First-principles data

Compound	Symmetry	Case	Theory	Remark	E_surf [J m⁻²]
CoAuIn3	P3m1	(11-20) surface, 6.7 Å film	PBEsol	-	0.94
Ni3Pt4Ta2	C2/m	(001) face, 15.1 Å film	PBEsol	-	2.71
TaH2	Fm-3m	(111) face, 10.4 Å film	MACE-MPA-0 (machine-learned potential)	-	1.04
OsThSi3	I4mm	(100) face, 6.3 Å film	MS-PBEl	doubtful: it includes the strain energy of another functional's geometry	1.60
Al2Zn2Ca	P4/nmm	(110) face, 4.1 Å film	PBEsol	-	1.08
rock-salt ZrN	Fm-3m	(001) surface, 15.9 Å film	SevenNet-0 (machine-learned potential)	-	1.11
Ir2FeTi3	P4/mmm	(101) face, 14.0 Å film	r2SCAN	-	2.73
Hf2N2Se	P63/mmc	(11-20) surface, 3.6 Å film	r2SCAN	-	1.36
NiRuHfSi2	I-4m2	(100) face, 3.8 Å film	r2SCAN	-	2.13
Al2BP3	Imm2	(100) face, 9.0 Å film	r²SCAN+D3(BJ)	-	1.13
Zn2Au2MgBa	P-3m1	(10-10) face, 11.7 Å film	HSE06	doubtful: it includes the strain energy of another functional's geometry	0.94
Sr5MgIn4	P4/mmm	(110) surface, 5.7 Å film	r2SCAN	-	0.57